EtOH adsorbed on bare Ni(100), coverage 1.04 per nm², intact by vdW-DF2 → shortest bond from adsorbate O to surface Ni 2.26 Å